Simulation summary

MS-PBEl run on orthorhombic SnCdAs2 (space group Ama2, orthorhombic) finished: calculated energy gap = 0.0 eV; vs observed: SnCdAs2 (chalcopyrite, I-42d): band gap 0.26 eV
r2SCAN run on Zr2AlO (space group P63/mmc) finished: calculated energy gap = 0.0 eV
PBEsol run on TaMnCoAl (space group F-43m), +2.4% biaxial strain in the (110) plane, other dimensions held finished: calculated energy gap = 0.0 eV
HSE06 run on tetragonal Y2Mg (space group I4/mmm, tetragonal), (100) biaxial strain, ε_∥ = +2.25%, ε_⊥ = 0 finished: calculated energy gap = 0.0 eV
HSE06 run on orthorhombic Zn2OCl2 (space group Fddd, orthorhombic), uniaxial strain ε = +1% along [001] finished: calculated energy gap = 3.9 eV
PBEsol run on cubic WNa2Br6 (space group Fm-3m, cubic) finished: calculated energy gap = 0.0 eV
BEEF-vdW run on orthorhombic BiIn4Ag2SbSe4 (space group C222, orthorhombic) finished: calculated energy gap = 0.0 eV
HSE06 run on tetragonal MgC4O4 (space group I4_1/amd, tetragonal) finished: calculated energy gap = 5.2 eV
DD-r2SCANH run on C8H4N2Se2 (space group P21/c) finished: calculated energy gap = 4.8 eV
rVV10 run on triclinic C11H13ClN2O (space group P-1, triclinic), uniaxial strain ε = +1% along [100] finished: calculated energy gap = 3.0 eV
BLYP run on tetragonal MnCs2Cl5Br (space group I4mm, tetragonal), parallel spins finished: calculated energy gap = 0.9 eV
M06-SX run on trigonal Al3Ga5Te3Se5 (space group P3m1, trigonal), at 2 gigapascals finished: calculated energy gap = 1.0 eV